Simulation summary

When bulk non-polar orthorhombic (Pbcn) Hf0.5Zr0.5O2 is calculated with one-shot HSE06 on r2SCAN+rVV10 orbitals and geometries (remark: not checked against measurements), the energy measured from that of the bulk P21/c monoclinic structure is 82.6 meV per cation. When bulk tetragonal (P42/nmc) HfO2 is calculated with PBEsol on r2SCAN+rVV10 geometries (remark: not checked against measurements), the energy measured from that of the bulk P21/c monoclinic structure is 134.8 meV per cation.